Computed values

## amorphous In-Zn oxide (In:Zn = 2:1), O atom (bonded to 3 In and 1 Zn; 3.20 Å from the defect) at interstitial H (charge -1; as a hydroxyl; nearest metals Zn at 2.2 Å, In at 2.6 Å, Zn at 2.9 Å, In at 3.1 Å and In at 3.1 Å)
r2SCAN meta-GGA results
remark: not checked against measurements; a learned potential made the glass; the structure isn't a minimum in HSE06; it may ionize in a larger cell; metals trap two of the electrons, and in HSE06 such forms are almost never as stable as charge +1; includes a lasting rearrangement of the glass; without the cell's charged background, about 0.2 eV higher per unit of positive charge; with the core hole its sign may differ
initial-state O 1s core-level shift (CLS) from the mean O binding energy in the defect-free film: 0.08 eV
initial-state chemical shift of the O 1s XPS binding energy from the same atom's defect-free value: 0.05 eV